compound & symmetry & case & functional & remark & result \\
\hline
Sb2F7 & P21/m & - & r2SCAN+rVV10 & - & compression modulus 26 GPa \\
NiLa₂ (001) & Pnma, No. 62 & spin polarization neglected & DFT (PBEsol) & - & workfunction 2.50 eV \\
SnIn₂Te & I4̄2d, No. 122 & - & r2SCAN+rVV10 & - & cell volume per atom 35.9 Å3/atom \\
AlV₂N (101̄0) & P6₃/mmc, No. 194 & - & r2SCAN meta-GGA & - & surface energy σ 1.87 J/m^2 \\
AlIr₃Sc₂ (101̄3) & P3̄m1, No. 164 & - & r2SCAN meta-GGA & - & workfunction 4.05 eV \\
Ta2CrB6 & P6/mmm & - & r2SCAN+rVV10 & - & magnetic moment per atom 0.27 μB per atom \\
Ni5Pd7 & C2/m & (001) surface & RPBE & on the second side of (001), O next to Ni, H to Ni and Pd & RPBE activation energy for H₂O dissociation from the gas phase 0.83 eV; dissociation barrier of adsorbed H₂O (RPBE) 0.94 eV; DFT-RPBE transition state energy for dissociative chemisorption of H₂O 0.835 eV \\
Zr6CoAs2 & P-62m & - & r2SCAN+rVV10 & - & rigidity modulus 74 GPa; Young's modulus 188 GPa \\